Simulation summary

SrTiO3 (110)/CdZnTe2 (100) [zincblende (110)] junction | r2SCAN+rVV10 with HSE06 band edges | valence band lineup (SrTiO3 measured from CdZnTe2): -2.38 eV | conduction band lineup (SrTiO3 measured from CdZnTe2): -0.575 eV
In4Se3 (010)/ZnAl2O4 (100) junction | r2SCAN+rVV10 with HSE06 band edges | valence band lineup (In4Se3 measured from ZnAl2O4): 3.26 eV | conduction band lineup (In4Se3 measured from ZnAl2O4): -2.16 eV
BeO (0001)A/BaMg2Sb2 (0001) junction, lattice match 2 | r2SCAN+rVV10 with HSE06 band edges | valence band lineup (BeO measured from BaMg2Sb2): -4.81 eV | conduction band lineup (BeO measured from BaMg2Sb2): 3.62 eV
Fd-3m Lu2Ti2O7(110) on Fm-3m Cs2SnCl6(110) | r2SCAN+rVV10 with HSE06 band edges | valence band lineup (Lu2Ti2O7 measured from Cs2SnCl6): 1.18 eV | conduction band lineup (Lu2Ti2O7 measured from Cs2SnCl6): 1.54 eV
Fm-3m SrO(100) on I4/mcm Ba3SiO5(001) | r2SCAN+rVV10 with HSE06 band edges | valence band lineup (SrO measured from Ba3SiO5): -1.29 eV | conduction band lineup (SrO measured from Ba3SiO5): -1.46 eV
LiZnN (110)/Si (110) junction, lattice match 2 | r2SCAN+rVV10 with HSE06 band edges | valence band lineup (LiZnN measured from Si): -0.692 eV | conduction band lineup (LiZnN measured from Si): 0.0913 eV
NiF2 (100)/GaP (110) junction | r2SCAN+rVV10 with HSE06 band edges | valence band lineup (NiF2 measured from GaP): -3.13 eV | conduction band lineup (NiF2 measured from GaP): 0.645 eV
Ca3SnO (110)/CaS (100) junction | r2SCAN+rVV10 with HSE06 band edges | valence band lineup (Ca3SnO measured from CaS): 3.66 eV | conduction band lineup (Ca3SnO measured from CaS): 0.506 eV
I41/a ZrGeO4(001) on C2/c LiTa3O8(010) | r2SCAN+rVV10 with HSE06 band edges | valence band lineup (ZrGeO4 measured from LiTa3O8): -0.272 eV | conduction band lineup (ZrGeO4 measured from LiTa3O8): 0.645 eV
R-3m RbNdSe2(10-14) on I41/amd HfSiO4(101) | r2SCAN+rVV10 with HSE06 band edges (remark: 4f levels left out) | valence band lineup (RbNdSe2 measured from HfSiO4): 2.91 eV | conduction band lineup (RbNdSe2 measured from HfSiO4): -1.87 eV
ZnSiAs2 (100)/ZnP2 (001) junction | r2SCAN+rVV10 with HSE06 band edges | valence band lineup (ZnSiAs2 measured from ZnP2): 0.696 eV | conduction band lineup (ZnSiAs2 measured from ZnP2): 0.265 eV
GaP (100)/Na3Sb (10-11) junction, lattice match 3 | r2SCAN+rVV10 with HSE06 band edges | valence band lineup (GaP measured from Na3Sb): 0.148 eV | conduction band lineup (GaP measured from Na3Sb): 1.47 eV
Fm-3m Ar(100) on Fm-3m CaO(100) | r2SCAN+rVV10 with HSE06 band edges | valence band lineup (Ar measured from CaO): -6.06 eV | conduction band lineup (Ar measured from CaO): -0.962 eV
F-43m CdS(111)A on R-3m SnSb2Te4(0001) | r2SCAN+rVV10 with HSE06 band edges | valence band lineup (CdS measured from SnSb2Te4): -0.749 eV | conduction band lineup (CdS measured from SnSb2Te4): 1.14 eV
PtO2 (100)/SnO (001) junction | r2SCAN+rVV10 with HSE06 band edges | valence band lineup (PtO2 measured from SnO): -0.667 eV | conduction band lineup (PtO2 measured from SnO): 1.20 eV
ScNiSb (110)/AlSb (110) junction | r2SCAN+rVV10 with HSE06 band edges | valence band lineup (ScNiSb measured from AlSb): 0.871 eV | conduction band lineup (ScNiSb measured from AlSb): -0.323 eV
SrO (100)/LaN (100) junction, lattice match 2 | r2SCAN+rVV10 with HSE06 band edges | valence band lineup (SrO measured from LaN): -2.37 eV | conduction band lineup (SrO measured from LaN): 1.76 eV
CeO2 (110)/CuAlSe2 (110) junction | r2SCAN+rVV10 with HSE06 band edges | valence band lineup (CeO2 measured from CuAlSe2): -2.05 eV | conduction band lineup (CeO2 measured from CuAlSe2): -0.877 eV
F-43m AlP(110) on Cmcm AgCuS(010) | r2SCAN+rVV10 with HSE06 band edges | valence band lineup (AlP measured from AgCuS): -1.08 eV | conduction band lineup (AlP measured from AgCuS): 0.0614 eV
MgS (100)/Ca3Ti2O7 (100) junction | r2SCAN+rVV10 with HSE06 band edges | valence band lineup (MgS measured from Ca3Ti2O7): 1.90 eV | conduction band lineup (MgS measured from Ca3Ti2O7): 1.70 eV
PrOCl (001)/rhombohedral BaTiO3 (11-20) junction | r2SCAN+rVV10 with HSE06 band edges (remark: 4f levels left out) | valence band lineup (PrOCl measured from BaTiO3): -0.0764 eV | conduction band lineup (PrOCl measured from BaTiO3): 2.15 eV
cubic ZrO2 (110)/InSb (110) junction, lattice match 2 | r2SCAN+rVV10 with HSE06 band edges | valence band lineup (ZrO2 measured from InSb): -3.32 eV | conduction band lineup (ZrO2 measured from InSb): 1.59 eV
CsAuCl3 (112)/ZnTe (110) junction | r2SCAN+rVV10 with HSE06 band edges | valence band lineup (CsAuCl3 measured from ZnTe): -0.984 eV | conduction band lineup (CsAuCl3 measured from ZnTe): -2.18 eV
OsSb2 (110)/MoSe2 (0001) junction, lattice match 2 | r2SCAN+rVV10 with HSE06 band edges | valence band lineup (OsSb2 measured from MoSe2): 0.0863 eV | conduction band lineup (OsSb2 measured from MoSe2): -0.430 eV
TiS2 (0001)/NaMgAs (001) junction | r2SCAN+rVV10 with HSE06 band edges | valence band lineup (TiS2 measured from NaMgAs): -0.329 eV | conduction band lineup (TiS2 measured from NaMgAs): -1.47 eV
Bi2O3 (010)/Bi2GeTe4 (0001) junction, lattice match 2 | r2SCAN+rVV10 with HSE06 band edges | valence band lineup (Bi2O3 measured from Bi2GeTe4): -0.777 eV | conduction band lineup (Bi2O3 measured from Bi2GeTe4): 1.94 eV
Pm-3m LaAlO3(100) on P4/nmm SnO(001) | r2SCAN+rVV10 with HSE06 band edges | valence band lineup (LaAlO3 measured from SnO): -3.23 eV | conduction band lineup (LaAlO3 measured from SnO): 1.40 eV
InAs (110)/PbSe (110) junction, lattice match 3 | r2SCAN+rVV10 with HSE06 band edges | valence band lineup (InAs measured from PbSe): 0.0395 eV | conduction band lineup (InAs measured from PbSe): 0.0196 eV
MgGeP2 (001)/orthorhombic BaTiO3 (100) junction | r2SCAN+rVV10 with HSE06 band edges | valence band lineup (MgGeP2 measured from BaTiO3): 2.92 eV | conduction band lineup (MgGeP2 measured from BaTiO3): 1.49 eV
NaAlF4 (010)/CdP2 (100) junction | r2SCAN+rVV10 with HSE06 band edges | valence band lineup (NaAlF4 measured from CdP2): -5.19 eV | conduction band lineup (NaAlF4 measured from CdP2): 1.99 eV
GdNbO4 (110)/BiTaO4 (100) junction | r2SCAN+rVV10 with HSE06 band edges (remark: 4f levels left out) | valence band lineup (GdNbO4 measured from BiTaO4): 0.150 eV | conduction band lineup (GdNbO4 measured from BiTaO4): 1.12 eV
SrGd2O4 (001)/Ca2SnO4 (101) junction | r2SCAN+rVV10 with HSE06 band edges (remark: 4f levels left out) | valence band lineup (SrGd2O4 measured from Ca2SnO4): 0.569 eV | conduction band lineup (SrGd2O4 measured from Ca2SnO4): 1.18 eV